Simulation summary

## TaVN2 (space group #44)
DFT-PBEsol results
formation energy per atom: -1.33 eV atom⁻¹